First-principles data

Ba1 F5 Pd1 (Immm), biaxially strained by -0.5% in the (001) plane
functional: r2SCAN
d_max from Ba to its first coordination shell: 2.584 angstrom
lattice strain Δd/d_0 of the (001) planes: 0.073 %

BaSnBi2 (Cmcm), +3% biaxial strain in the (100) plane
functional: r2SCAN
d_max from Ba to its first coordination shell: 4.493 angstrom
lattice strain Δd/d_0 of the (100) planes: -4.226 %